Simulation summary

amorphous InGaZnO4 with 6.9 OH per nm², surface In atom (bonded to 4 O; 4.3 Å below the adsorbate-free surface's top heavy atom) beside the adsorbed product of the step O-H* + O-GaMe2* → (O)2GaMe* + CH4 (earlier: GaMe3 binds at O-H and loses Me as CH4), coverage 0.86 per nm² / HSE06 ΔSCF on r2SCAN+rVV10 geometries (remark: its lab check passed, but had no case like this; one small patch, and a learned potential made the glass; the surface is metastable, as it has a lower form; its calibration, in a metal, may not carry over; the product may have lower forms) / In 3d5/2 binding energy (referenced to the vacuum level of the adsorbate-free surface, calibrated to one measured line): 449.40 eV